Calculated properties

Calculations on V₂SSe₃ (Pmn2₁) (under biaxial strain of +3% in the (001) plane, other dimensions fixed) with rev-vdW-DF2 yield a magnetization M of 0.23 μB per atom.
Calculations on Fe₂CoMn₃ (P2/m) (under 4 GPa) with BLYP yield a magnetization M of 0.00 μB per atom.